interstitial Cu at the Σ13 (510)[001] symmetric tilt grain boundary in rock-salt TiN, preferred interstitial site, areal solute density 1/0.91 nm⁻²
functional: DFT-r2SCAN
remark: not checked against measurements
segregation energy from an interstitial site in bulk TiN (negative if bound): -7.33 eV